First-principles data

## Ge6 Pb1 Si4 Sn1 (Pm)
GGA-PBE results
formation energy: 0.1 eV per atom

## intermetallic AuIn<sub>4</sub> (Ccce)
GGA-PBEsol results
formation energy: -0.1 eV per atom

## CuPt-ordered In<sub>0.5</sub>Ga<sub>0.5</sub>Sb
optB86b-vdW results
remark: doubtful: it includes the strain energy of another functional's geometry
formation energy: -0.1 eV per atom

## TiCrN<sub>2</sub> (titanium chromium nitride) (P4/mmm)
LDA results
remark: doubtful: it includes the strain energy of another functional's geometry
formation energy: -1.4 eV per atom

## chalcopyrite MgSnAs<sub>2</sub>
GGA-PBEsol results
formation energy: -0.3 eV per atom

## Bi4 Sb2 Te9 (C2/m)
PBE+D3(BJ) results
formation energy: -0.2 eV per atom

## glaserite-type K3NaSe2O8 (P-3m1)
LDA results
remark: doubtful: it includes the strain energy of another functional's geometry
formation energy: -1.6 eV per atom

## CaPt3O4 (Pm-3n)
PBE+rVV10L results
remark: doubtful: it includes the strain energy of another functional's geometry
formation energy: -1.1 eV per atom

## MnAu2 (I4/mmm)
MACE-MPA-0 (machine-learned potential) results
formation energy: -0.1 eV per atom

## W4As4I3Br (Pm)
PET-OMAD-S (machine-learned potential) results
remark: doubtful: it includes the strain energy of another functional's geometry
formation energy: 0.1 eV per atom

## Bi1 Sb1 Te3 (P2/m)
SCAN results
remark: doubtful: it includes the strain energy of another functional's geometry
formation energy: -0.1 eV per atom

## ordered Ba<sub>0.5</sub>Sr<sub>0.5</sub>O<sub>2</sub> (Pmn2<sub>1</sub>)
PBE+D3(BJ) results
remark: doubtful: it includes the strain energy of another functional's geometry
formation energy: -1.9 eV per atom

## Mg1 Pb4 S4 Se2 Sn1 (Pm)
LDA results
formation energy: -0.8 eV per atom

## ordered Mg<sub>0.2</sub>Zn<sub>0.8</sub>S (I-4)
GGA-PBEsol results
formation energy: -0.9 eV per atom

## Ti<sub>3</sub>Pt<sub>2</sub>NiGe<sub>3</sub> (titanium platinum nickel germanide) (I-4m2)
MACE-MPA-0 (machine-learned potential) results
formation energy: -0.8 eV per atom

## Pb<sub>3</sub>SnI<sub>8</sub> (lead tin iodide) (P2/m), ultrathin sheet, 1 layer
LDA results
remark: doubtful: it includes the strain energy of another functional's geometry
formation energy: -0.9 eV per atom

## Al1 Br2 N2 Nb1 (Pm), ultrathin sheet, 1 layer
PET-OMAD-S+D3(BJ) (machine-learned potential) results
formation energy: -0.9 eV per atom

## Hf1 S1 Se1 (P2<sub>1</sub>/m)
PET-OMat-S (machine-learned potential) results
remark: doubtful: it includes the strain energy of another functional's geometry
formation energy: -1.5 eV per atom

## Al1 As1 Ga3 In2 P5 (P1)
PET-MAD-S 1.6+D3(BJ) (machine-learned potential) results
formation energy: -0.5 eV per atom

## S1 Se1 Te4 Zn6 (P-4m2)
PET-OMAD-S (machine-learned potential) results
formation energy: -0.5 eV per atom

## Sr<sub>2</sub>HfZrO<sub>6</sub> (strontium hafnium zirconium oxide) (Pmna)
r²SCAN results
remark: doubtful: it includes the strain energy of another functional's geometry
formation energy: -3.7 eV per atom

## In4GaSb3As2 (Cm)
LDA results
formation energy: -0.1 eV per atom

## Ta<sub>2</sub>O<sub>5</sub> (tantalum oxide) (Pbam)
GGA-PBEsol results
remark: doubtful: it includes the strain energy of another functional's geometry
formation energy: -2.8 eV per atom
experiment: Ta2O5 (phase not stated): formation enthalpy -2091.6 kJ/mol (298 K)

## Cd3 S5 Se3 Zn5 (Cm)
PBE+D3(BJ) results
remark: doubtful: it includes the strain energy of another functional's geometry
formation energy: -0.7 eV per atom

## Y<sub>3</sub>Sc<sub>2</sub>InN<sub>6</sub> (yttrium scandium indium nitride) (Cm)
LDA results
remark: doubtful: it includes the strain energy of another functional's geometry
formation energy: -1.8 eV per atom

## Al1 As1 Ga1 Sb1 (R3m)
PET-MAD-S 1.6 (machine-learned potential) results
formation energy: -0.4 eV per atom

## intermetallic Zr<sub>6</sub>CoAl<sub>2</sub> (P-62m)
GGA-PBE results
remark: doubtful: it includes the strain energy of another functional's geometry
formation energy: -0.3 eV per atom

## Hf2ZrTi4N7 (I4mm)
PET-OMat-S (machine-learned potential) results
formation energy: -1.8 eV per atom

## Al3 Ga1 Se2 Te2, ultrathin sheet
vdW-DF2 results
remark: doubtful: it includes the strain energy of another functional's geometry
formation energy: -0.6 eV per atom

## As1 O10 P1 Ta2 (C2)
GGA-PBEsol results
formation energy: -2.4 eV per atom

## intermetallic Zr<sub>2</sub>Ti<sub>2</sub>GaAl<sub>3</sub> (P2/m)
r²SCAN results
formation energy: -0.5 eV per atom

## Al2 As2 In3 P3 (Cm)
SevenNet-0 (machine-learned potential) results
formation energy: -0.4 eV per atom